Simulation summary

We ran LAK on r2SCAN geometries on a Ga atom (bonded to 4 O; 3.94 Å from the defect) at interstitial H (charge -1; as H on metal; nearest metals Ga at 1.8 Å, In at 2.0 Å, In at 2.7 Å, In at 3.0 Å and Ga at 3.0 Å) in amorphous In-Ga-Zn oxide (In:Ga:Zn = 2:2:1) (remark: such values missed their lab check; a learned potential made the glass; usually not the lowest form at this charge) and found that its ⁷¹Ga quadrupolar coupling constant C_Q is 12.3 MHz.
When the reaction Cl* + H* → HCl(g) (recombinative desorption) at neighbouring atoms of two dimers in one row (Ge-Cl and Ge-H) on (2×1)-reconstructed Ge(001) with one substitutional As opposite the first atom in the same dimer and H coverage outside the active site (As site unoccupied by H, 2.56 nm² periodic cell) is calculated with RPBE//r2SCAN+rVV10 (remark: not checked against measurements), the energy change of reaction, final state = separated products is 1.57 eV.
When the reaction B-C + H2 → B-H + H-C of one molecule with one B-C bond in amorphous SiBCN with 8 at.% H (Si$_{28}$B$_{24}$N$_{54}$C$_8$H$_{10}$ model) (at the bond with the lowest-energy activated complex found) is calculated with rev-vdW-DF2 on r2SCAN+rVV10 geometries (remark: barely checked against measurements; the glass is a bond-switching model; this glass's gap and easiest reactions may be those of defects; probably about 0.2 eV too low, to judge by coupled cluster on molecules), the transition-state energy above the molecule's lowest state beside the bond is 0.73 eV.
We ran binary-encounter-Bethe (BEB) theory on Hartree-Fock orbitals with an ωB97M-V threshold on gaseous SnEt3Cl (name: chlorotriethyltin) (remark: not checked against measurements) and found that its ⟨σ$_{ion}$ v⟩ for Maxwellian electrons at kT_e = 2 eV is 5.9e-16 m³/s, its ⟨σ$_{ion}$ v⟩ for Maxwellian electrons at kT_e = 3 eV is 4.8e-15 m³/s, its ⟨σ$_{ion}$ v⟩ for Maxwellian electrons at kT_e = 5 eV is 3.1e-14 m³/s and its ⟨σ$_{ion}$ v⟩ for Maxwellian electrons at kT_e = 10 eV is 1.7e-13 m³/s.
We ran RPBE//rev-vdW-DF2 on the surface reaction CN(ads) → C(ads) + N(ads) on Rh(111) with 6.0 preadsorbed N atoms per nm² (slab area 1.01 × 10⁻¹⁴ cm² per cell) (remark: not checked against measurements; the layer rearranges into a lower form than its reference; the layer has a lower arrangement that the search missed) and found that its energy change of the surface reaction, each species adsorbed on its own is 0.84 eV.
When the reaction O-[C3H9Si]* + HfCl4 → O-HfCl3* + [C3H9Si]Cl at a full inhibitor layer of (dimethylamino)trimethylsilane (bound by SiMe3(NMe2) + H* → SiC3H9* + C2H7N; 2.5 per nm²) on amorphous Si$_2$N$_2$O (1.7 NH$_2$/nm², 3.4 OH/nm², 3.4 NH/nm²) (1.18 nm² slab cell, gas phase at 10 Pa) is calculated with transition-state theory on HSE06-D3(BJ)//r2SCAN+rVV10 (remark: not checked against measurements; its edge-sharing tetrahedra may be unusually reactive; one patch of a glass that a learned potential made; the slab has a lower form; with estimated vibrations), the log10 of the net rate per site in s⁻¹ at 150 °C, for this reaction in the absence of competing ones is -17.4, the log10 of the net rate per site in s⁻¹ at 250 °C, for this reaction in the absence of competing ones is -14.3 and the log10 of the net rate per site in s⁻¹ at 350 °C, for this reaction in the absence of competing ones is -12.3.
When polar orthorhombic (Pca21) HfO2 with Sc on 6.25% of the cation sites, compensating vacancies on 1.56% of the O sites and uncompensated vacancies on 3.12% of the O sites (stress-free, one quasi-random Hf30Sc2O61 cell) is calculated with r2SCAN meta-GGA (remark: not checked against measurements), the bulk modulus (Voigt–Reuss–Hill average) is 210 GPa and the shear modulus (Voigt–Reuss–Hill average) is 106 GPa.
When polar orthorhombic (Pca21) ZrO2 with Ce on 6.25% of the cation sites, with the dopants filling adjacent cation planes in turn, normal to the polar phase's b axis (stress-free, Zr30Ce2O64 cell, uniform polarization reversal with oxygen crossing the cation planes, through Pbcm) is calculated with HSE06 on r2SCAN+rVV10 geometries (remark: not checked against measurements), the ferroelectric switching barrier is 165.3 meV per formula unit.
When the gas-phase dissociative electron attachment e⁻ + Te(SiMe3)Cl → Te(SiMe3)⁻ + Cl is calculated with B2GP-PLYP-D3(BJ)//ωB97X-D3(BJ) (remark: not checked against measurements), the thermodynamic threshold energy at 0 K is 0.42 eV.
When gaseous RhOF2⁺ (cation of: difluorooxorhodium) is calculated with ωB97M-V//ωB97X-D3(BJ) (remark: a ground state's spin is unsure), the 2S+1 (ground state) is 1.
When Br⁺ fragment ion production via e⁻ + HfOBr → HfO + Br⁺ + 2e⁻ in the gas phase is calculated with B2GP-PLYP-D3(BJ)//ωB97X-D3(BJ) (remark: not checked against measurements), the thermodynamic threshold energy at 0 K is 15.32 eV.
We ran HSE06 on r2SCAN geometries on a Zn atom (bonded to 4 O; 4.00 Å from the defect) at interstitial H (charge +1; as a hydroxyl; nearest metals In at 2.5 Å, In at 2.6 Å, In at 2.7 Å, In at 2.9 Å and In at 3.1 Å) in non-crystalline In–Ga–Zn oxide with [In]:[Ga]:[Zn] = 10:1:1 (remark: such values missed their lab check; a learned potential made the glass; includes a lasting rearrangement of the glass) and found that its nuclear quadrupole coupling constant C_Q of ⁶⁷Zn is 28.9 MHz.
We ran r2SCAN meta-GGA on the Zr-H pair (Zr$_{\mathrm{Si}}$–H$_{\mathrm{i}}$) in low quartz (SiO$_2$) (charge -1, C1 symmetry, local vibrational mode: the 4th highest of 4, mostly of atoms other than the defect's H, in a phonon gap) (remark: its lab check passed, but had no case like this; may lie within the host's longitudinal optical band) and found that its harmonic wavenumber is 905 cm-1.
When the reaction SiHCl3(g) → SiHCl2* + Cl* (dissociative adsorption) at the two atoms of one dimer (bare Ge and bare Ge) on otherwise H-terminated Ge$_{0.875}$Sn$_{0.125}$(001)-(2×1), coherently strained to Ge (−1.9% strain) (slab model with a 2.56 nm² lateral cell) is calculated with r2SCAN+rVV10 (remark: this method missed its lab check on barriers; a barrierless path may exist; one random arrangement of the alloy), the activation energy from the adsorbed state is 0.42 eV, the apparent activation energy (TS relative to the separated reactants) is 0.03 eV, the backward reaction barrier is 1.55 eV and the maximum uphill energy along the reaction pathway, from any state to any later one is 0.42 eV.
We ran PBE0-D3(BJ)//ωB97X-D3(BJ) on the gas-phase dissociative electron attachment e⁻ + SiMe2F(NHSiMe3) → SiMeF(NHSiMe3) + CH3⁻ (remark: not checked against measurements) and found that its thermodynamic threshold energy at 0 K is 4.00 eV.
We ran r2SCAN+rVV10//rev-vdW-DF2 on the decomposition of adsorbed CH$_3$NH$_2$ to adsorbed CH$_2$NH$_2$ and adsorbed H on the silicon-terminated (10$\bar{1}$1) face of hexagonal MoSi$_2$ (remark: not checked against measurements; the surface itself rearranges) and found that its energy change of the surface reaction, each species adsorbed on its own is -0.06 eV.
We ran ωB97M-V/SMD//B3LYP-D4 with 12 explicit outer waters plus a DLPNO-CCSD(T) correction found without them on the aqueous 1:1 reaction between [Ge(OH)$_6$]²⁻ and neutral C$_3$H$_4$O$_4$ yielding [Ge(C$_3$H$_2$O$_4$)(OH)$_4$]²⁻ with loss of 2 H$_2$O (ligand, in any protonation state: malonate) (remark: not checked against measurements, and ωB97M-V/SMD's mean absolute error on binding constants is 1.8 log units; a species often fell apart among outer waters) and found that its base-10 logarithm of the equilibrium constant at 25 °C is 15.2.
We ran LAK on r2SCAN geometries on a Ga atom (bonded to 5 O at 1.88 to 2.02 Å) in amorphous ternary oxide containing indium and gallium in a mole ratio of 2 to 1 (quenched structure 2, no defects) (remark: such values missed their lab check; a learned potential made the glass; the sign means little, as η is near 1) and found that its ⁷¹Ga quadrupolar coupling constant C_Q is 6.8 MHz.
We ran HSE06 hybrid DFT on a Cu substitutional on Si in zinc-blende SiGe (ordered alloy, ground-state structure in each charge state) (remark: not checked against measurements) and found that its relaxation volume at charge -2, Fermi level at the top of the valence band is -0.2 Å3, its ΔV$_{rel}$ (q = -2, E$_F$ = E$_C$) is 5.4 Å3, its lower bound over defect orientations of the formation energy change per unit tensile biaxial strain in the (001) plane, charge -2, Fermi level at VBM is -71 meV/%, its maximum dE_f/dε over defect orientations for biaxial tensile strain in the (001) plane, q = -2, E$_F$ at the VBM is 38 meV/%, its lowest slope of formation energy vs. tensile strain among defect orientations, uniaxial stress along [110], charge -2, Fermi level at the valence band maximum is -34 meV/% and its formation energy change per unit tensile strain under [110] uniaxial stress, highest value over orientations, q = -2, E$_F$ at the valence band maximum is 18 meV/%.
When the gas-phase reaction TeHEt → TeH2 + C2H4 is calculated with transition-state theory on PBE0-D3(BJ) (remark: not checked against measurements), the log10 of the first-order rate coefficient at the high-pressure limit, in s⁻¹, at 200 °C is -8.5, the log10 of the first-order rate coefficient at the high-pressure limit, in s⁻¹, at 300 °C is -4.5 and the log10 of the first-order rate coefficient at the high-pressure limit, in s⁻¹, at 400 °C is -1.7.
We ran ωB97M-V//ωB97X-D3(BJ) on the gas-phase dissociative ionization e⁻ + GeH2(OMe)2 → GeH(OMe)2 + H⁺ + 2 e⁻ (remark: not checked against measurements) and found that its thermodynamic threshold energy at 0 K is 16.93 eV.
When the gas-phase dissociation TeCl(OMe)⁺ → TeCl⁺ + OCH3 is calculated with ωB97M-V//ωB97X-D3(BJ) (remark: not checked against measurements), the energy of dissociation at 0 K is 2.68 eV.
We ran RPBE//rev-vdW-DF2 on the elementary step SiClI$_3$* → SiClI$_2$* + I* at the Co/Si-terminated (100) surface of CoSi (remark: not checked against measurements; an adsorbate has partly split) and found that its energy change of the surface reaction, each species adsorbed on its own is -0.68 eV.
We ran RPBE+D4 on the coincidence interface of Ru(0001) with two sheets of graphene (matched at 13:16 surface cells, rotated by 13.9°, graphene strained by -1% and -1%) (remark: the same calculation in r2SCAN missed its lab check; an idealized interface; a lower structure may exist; its dispersion energy is unsure) and found that its W$_{ad}$ is 0.88 J m⁻².
We ran r2SCAN+rVV10 on HCl on Ru(0001) bearing a (2×2) quarter layer of O at hcp sites (molecularly adsorbed at 0.99 per nm²) (remark: at best metastable, as a reacted form is lower in r2SCAN+rVV10) and found that its total Bader charge summed over the adsorbate atoms, net of nuclear charge is 0.06 e and its ΔΦ$_{ads}$ is -0.33 eV.
We ran rev-vdW-DF2 on the reaction TaH3Cp2* + H* → TaH2Cp2* + H2* on Si-terminated TaSi2(10-12) (remark: this method puts whole depositions too far uphill) and found that its energy change of the surface reaction, each species adsorbed on its own is -0.28 eV.
When a surface Ir atom (bonded to H and 9 Ir, and to Si of the adsorbate; 1.1 Å below the adsorbate-free surface's top heavy atom) beside reacted SiH2 (split into SiH (on Ir and O) and H (on Ir)) on Ir(111)-(2×2) with 0.25 ML of O in fcc sites (adsorbate coverage of 0.98 per nm²) is calculated with r2SCAN on r2SCAN+rVV10 geometries (remark: other products may be lower), the Ir Bader charge (ground state) is -0.31 e and the Bader charge of Ir with the core hole (hole charge included) is -0.43 e.
We ran r2SCAN meta-GGA on bcc Mo Σ3 (112)[1$\bar{1}$0] symmetric tilt grain boundary containing Ru solute (1 solute atom per 0.73 nm²) (remark: not checked against measurements) and found that its segregation energy to the free surface, referenced to a substitutional solute in bulk Mo, most favourable site on either fracture surface (negative favours segregation) is -0.74 eV.
When the gas-phase dissociation SnMe2(tBu)⁺ → SnMe2 + tBu⁺ is calculated with ωB97M-V//ωB97X-D3(BJ) (remark: not checked against measurements), the energy of dissociation at 0 K is 1.72 eV.
We ran r2SCAN+rVV10 on Cu_4 cluster on the clean MgO(100) surface (most favorable lying-down configuration) (remark: the flat form isn't level) and found that its shortest intracluster Cu–Cu distance is 2.31 Å, its distance to the nearest surface O atom is 1.95 Å, its sum of the Bader charges of the cluster atoms is -0.29 e, its net spin magnetization of the cluster by Hirshfeld partitioning is 0.0 μ_B and its cluster/support interaction energy with the isolated cluster kept at its adsorbed geometry (positive for attraction) is 3.04 eV.
When the aqueous reaction Si(NH2)2(NHSiH3)2 + H3PO4 → SiH3(NH2) + Si(NH2)2(NHSiH3)(OP(O)(OH)2) (undissociated molecules at 1 mol/L in pure water, no explicit solvent) is calculated with ωB97M-V/C-PCM//B3LYP-D4 (remark: checked against only a few measurements), the Gibbs free energy change for the reaction at 25 °C is -59.1 kJ mol⁻¹.
We ran r2SCAN+rVV10 on a P4mm PbTiO$_3$(001) ferroelectric capacitor with VO$_2$-terminated SrVO$_3$(001) top and bottom electrodes in short circuit (17 cation layers, PbO-terminated, cubic perovskite SrVO$_3$ strained to match the film, abrupt interfaces, single domain) (remark: not checked against measurements; carriers spilled into the film in r2SCAN+rVV10, so barriers and fields reflect a pinned band edge, not the interface) and found that its out-of-plane polarisation P$_⊥$ (film-centre structure, zero field) is 73.8 μC/cm² and its electric displacement field at the center of the film is 71.7 μC/cm².